| Crystal | Symmetry | System | Functional | Remark | (0/+) charge transition level above the VBM [eV] | (0/+) charge transition level below the CBM [eV] |
|---|---|---|---|---|---|---|
| monoclinic hafnia | P21/c | nearest-neighbor Si_Hf–W_Hf pair, net magnetization 1 μB (q = +1), 2 μB (q = 0), metastable geometry for q = +1 | r2SCAN | this method missed its lab check | 2.67 | 1.91 |